Simulation summary

process SnHCl$_2$(g) + e⁻ → SnHCl⁺(g, rearranged) + Cl(g) + 2e⁻ by CCSD(T)//ωB97X-D3(BJ) (remark: not checked against measurements) → thermochemical threshold at 0 K 10.93 eV
bare RuAl(110), surface Ru atom (bonded to 6 Al and 4 Ru, and to C of the adsorbate; 0.1 Å above the adsorbate-free surface's top heavy atom) beside reacted GaMe3 (split into CH3Ga (on Ru), CH3 (on Ru) and CH3 (on Al and Ru)), coverage 1.00 per nm² by r2SCAN on r2SCAN+rVV10 geometries (remark: other products may be lower) → Ru Bader charge (ground state) -1.54 e, Bader charge on core-ionised Ru, counting the hole's positive charge -1.41 e
bixbyite indium sesquioxide, native O interstitial, charge +1, spin 1/2, about C1 symmetry, nucleus: In with 6 O at 2.13 to 2.25 Å, 4.85 Å from the atom with the most spin by PBEsol on HSE06 geometries (remark: the isotropic part lacks core polarization) → Fermi contact hyperfine parameter a of ¹¹⁵In -7.20 MHz, ¹¹⁵In anisotropic HF coupling A$_{aniso}$ (A∥ = A$_{iso}$ + 2A_aniso) 0.92 MHz
atomic Ta adlayer on N-terminated ε-TaN(10$\bar{1}$1), lateral cell area: 1.12 nm² by rev-vdW-DF2 (remark: lies above a mixture of thinner and denser layers in rev-vdW-DF2) → eΦ at an adsorbate coverage of 8.9 per nm² 4.35 eV, mean Bader partial charge summed over each adsorbate, at 8.9 adsorbates per square nanometer 0.34 e, eΦ at an adsorbate coverage of 10.7 per nm² 4.21 eV, mean Bader partial charge summed over each adsorbate, at 10.7 adsorbates per square nanometer 0.26 e, eΦ at an adsorbate coverage of 12.5 per nm² 4.20 eV, mean Bader partial charge summed over each adsorbate, at 12.5 adsorbates per square nanometer 0.25 e